DFT results

Compound & Space group & Case & Theory & Result \\
\hline
monoclinic In$_{2}$ZnCo$_{6}$Sc$_{3}$ & C2/m, monoclinic & - & GGA-PBEsol & Debye temperature from elastic wave velocities 397.1 K \\
monoclinic YLaRbKTe$_{4}$ & P2/m, monoclinic & +1.6% biaxial strain parallel to (001) & GGA-PBEsol & E(ε) − E(0) 3.057 meV per atom; direction-averaged in-plane stress σ$_{ip}$ (positive for tension) 0.814 GPa \\